Simulation summary

DFT-r2SCAN predicts that orthorhombic Fe3Co3Pt2 (Fmmm, no. 69) (-2.25% (010) biaxial strain) (remark: doubtful: it relaxed to a cell whose proportions differ from the given one's by over 8%) has a magnetization M of 1.96 μ_B/atom.
DFT-HSE06 predicts that rhombohedral MgBe4SSe4 (R3m, no. 160) (+3% biaxial (10-10) strain at constant perpendicular cell length) has a theoretical minimum direct energy gap of 3.493 eV.
DFT-PBEsol predicts that In4NP2As (C2) has an E_rel (reference: Pmm2 ordering, 29% unlike pairs) of -27.83 meV/atom.
PBE0-1/3 gives Cd2As2O7 (P-1) an E_onset (α = 10 μm⁻¹) of 6.580 eV, a reflectance (589 nm) of 6.734 %, a refractive index at 589 nm of 1.701, a 589 nm extinction coefficient of 0.000, a refractive index at 193 nm of 1.998 and a 193 nm extinction coefficient of 0.123.
PET-OMat-S (machine-learned potential) predicts that MgNbNi2 (Fm-3m) has a cell volume per atom of 14.2 A^3/atom.
GAM predicts that rhombohedral MgBe2Zn2S5 (R3m, no. 160) (-3% (10-10) biaxial strain) has a cell volume per atom of 18.1 A^3/atom.
TM gives triclinic BaSrY2O5 (P-1, no. 2) (P-1 ordering, 100% unlike pairs) (remark: doubtful: it includes the strain energy of another functional's geometry) an energy relative to the ordered Cm structure of -3.903 meV/atom.
DFT-PBEsol predicts that orthorhombic La3LuCo4Sn2 (Amm2, no. 38) (under 3 GPa) has a cell volume per atom of 19.5 A^3/atom.
DD-RSH-CAM+SOC gives triclinic C6H14N2O10 (P-1, no. 2) a theoretical band gap Eg of 7.49 eV.
DFT-r2SCAN predicts that monoclinic In3GaP3As (Cm, no. 8) (with the lattice vectors of In3GaP3Sb) has a median optical transition energy E_med of 3.915 eV.
vdW-DF-cx predicts that cubic SnCl2 (Fm-3m, no. 225) has an energy relative to the Pnma phase of 63.12 meV/atom.
MS2 predicts that trigonal PbCd2SeTe2 (P3m1, no. 156) has a theoretical band gap Eg of 0.98 eV.